Computed values

[r2SCAN+U] Mg2FeAsO6 (space group No. 146): average on-site IFC (Mg) = 186 N/m, average on-site IFC (Fe) = 251 N/m, average on-site IFC (As) = 522 N/m, average on-site IFC (O) = 236 N/m
[r2SCAN] AgGa(SeO4)2 (space group C2/m): average on-site IFC (Ag) = 43 N/m, average on-site IFC (Ga) = 254 N/m, average on-site IFC (Se) = 912 N/m, average on-site IFC (O) = 268 N/m
[r2SCAN] AgTaF6 (space group P-31c): average on-site IFC (Ag) = 54 N/m, average on-site IFC (Ta) = 711 N/m, average on-site IFC (F) = 149 N/m
[r2SCAN] PrZr2F11 (space group Ibam): average on-site IFC (Pr) = 243 N/m, average on-site IFC (Zr) = 469 N/m, average on-site IFC (F) = 120 N/m
[r2SCAN] AgRuO3 (space group R-3): average on-site IFC (Ag) = 59 N/m, average on-site IFC (Ru) = 488 N/m, average on-site IFC (O) = 184 N/m
[r2SCAN+U] marinite Li2Co(SO4)2: average on-site IFC (Li) = 68 N/m, average on-site IFC (Co) = 156 N/m, average on-site IFC (S) = 1260 N/m, average on-site IFC (O) = 373 N/m
[r2SCAN] PrSbO4 (space group No. 14): average on-site IFC (Pr) = 217 N/m, average on-site IFC (Sb) = 548 N/m, average on-site IFC (O) = 211 N/m
[r2SCAN+rVV10] Ba2AgSb (space group Fm-3m): average on-site IFC (Ba) = 46 N/m, average on-site IFC (Ag) = 17 N/m, average on-site IFC (Sb) = 57 N/m
[r2SCAN] V5Ge3 (space group P63/mcm): average on-site IFC (V) = 171 N/m, average on-site IFC (Ge) = 205 N/m
[r2SCAN+U] iron(III) phosphite (space group No. 176): average on-site IFC (Fe) = 272 N/m, average on-site IFC (H) = 159 N/m, average on-site IFC (P) = 954 N/m, average on-site IFC (O) = 347 N/m
[r2SCAN+U] Ba3CaFe2O9 (space group P63/mmc): average on-site IFC (Ba) = 85 N/m, average on-site IFC (Ca) = 183 N/m, average on-site IFC (Fe) = 500 N/m, average on-site IFC (O) = 170 N/m
[r2SCAN+U] W3O8 (space group No. 55): average on-site IFC (W) = 569 N/m, average on-site IFC (O) = 236 N/m
[r2SCAN] Ag2CuPtO4 (space group P2/m): average on-site IFC (Ag) = 108 N/m, average on-site IFC (Cu) = 214 N/m, average on-site IFC (Pt) = 707 N/m, average on-site IFC (O) = 240 N/m
[r2SCAN] Mo6Co7 (space group No. 166): average on-site IFC (Mo) = 148 N/m, average on-site IFC (Co) = 173 N/m
[r2SCAN+rVV10] SrMg5Bi4 (space group No. 164): average on-site IFC (Sr) = 56 N/m, average on-site IFC (Mg) = 56 N/m, average on-site IFC (Bi) = 82 N/m
[r2SCAN+rVV10] MgHgCd2Se4 (space group No. 121): average on-site IFC (Mg) = 97 N/m, average on-site IFC (Hg) = 68 N/m, average on-site IFC (Cd) = 90 N/m, average on-site IFC (Se) = 115 N/m
[r2SCAN] BaGa(BO3)F2 (space group No. 176): average on-site IFC (Ba) = 85 N/m, average on-site IFC (Ga) = 367 N/m, average on-site IFC (B) = 643 N/m, average on-site IFC (O) = 361 N/m, average on-site IFC (F) = 89 N/m
[r2SCAN] iron mercury thiocyanate (space group No. 82): average on-site IFC (Hg) = 67 N/m, average on-site IFC (Fe) = 201 N/m, average on-site IFC (C) = 760 N/m, average on-site IFC (N) = 631 N/m, average on-site IFC (S) = 219 N/m
[r2SCAN] Sm3AgSiS7 (space group No. 173): average on-site IFC (Ag) = 113 N/m, average on-site IFC (Sm) = 109 N/m, average on-site IFC (Si) = 305 N/m, average on-site IFC (S) = 133 N/m
[r2SCAN+rVV10] Pb2Se5 (space group P1): average on-site IFC (Pb) = 43 N/m, average on-site IFC (Se) = 86 N/m
[r2SCAN+rVV10] monoclinic MnSb2S4: average on-site IFC (Mn) = 72 N/m, average on-site IFC (Sb) = 119 N/m, average on-site IFC (S) = 96 N/m
[r2SCAN+U] LaCo3Cr4O12 (space group No. 204): average on-site IFC (La) = 201 N/m, average on-site IFC (Co) = 317 N/m, average on-site IFC (Cr) = 364 N/m, average on-site IFC (O) = 228 N/m
[r2SCAN+U] KUO3 (space group Pm-3m): average on-site IFC (K) = 35 N/m, average on-site IFC (U) = 469 N/m, average on-site IFC (O) = 125 N/m
[r2SCAN] Y2Ni2Ga (space group No. 71): average on-site IFC (Y) = 91 N/m, average on-site IFC (Ni) = 72 N/m, average on-site IFC (Ga) = 97 N/m
[r2SCAN] Na5Eu4Si4O16F (space group No. 82): average on-site IFC (Na) = 36 N/m, average on-site IFC (Eu) = 229 N/m, average on-site IFC (Si) = 732 N/m, average on-site IFC (O) = 261 N/m, average on-site IFC (F) = 75 N/m
[r2SCAN+rVV10] K6InTe4Cl (space group No. 186): average on-site IFC (K) = 26 N/m, average on-site IFC (In) = 127 N/m, average on-site IFC (Te) = 63 N/m, average on-site IFC (Cl) = 35 N/m
[r2SCAN+rVV10] RbCeTe2 (space group No. 166): average on-site IFC (Rb) = 30 N/m, average on-site IFC (Ce) = 95 N/m, average on-site IFC (Te) = 65 N/m
[r2SCAN] copper germanate (space group No. 148): average on-site IFC (Cu) = 247 N/m, average on-site IFC (Ge) = 578 N/m, average on-site IFC (O) = 281 N/m
[r2SCAN] MgVO(AsO4) (space group No. 19): average on-site IFC (Mg) = 162 N/m, average on-site IFC (V) = 315 N/m, average on-site IFC (As) = 790 N/m, average on-site IFC (O) = 264 N/m
[r2SCAN+U] FeScF6 (space group R-3): average on-site IFC (Fe) = 337 N/m, average on-site IFC (Sc) = 307 N/m, average on-site IFC (F) = 122 N/m
[r2SCAN+U] MnO(SO4) (space group No. 62): average on-site IFC (Mn) = 421 N/m, average on-site IFC (S) = 1140 N/m, average on-site IFC (O) = 348 N/m
[r2SCAN] La2OSeF2 (space group R-3m): average on-site IFC (La) = 173 N/m, average on-site IFC (O) = 109 N/m, average on-site IFC (Se) = 88 N/m, average on-site IFC (F) = 93 N/m